Computed values

When RuO2 in Fm-3m (at 3 GPa) is calculated with DFT (PBE), the enthalpy relative to the rutile structure is 174.0 meV/atom.
When orthorhombic ZnF$_2$ in Pnma (under an applied pressure of 2.5 GPa) is calculated with DFT (PBE) (remark: doubtful: it includes the strain energy of another functional's geometry), the enthalpy relative to the rutile structure is 101.1 meV/atom.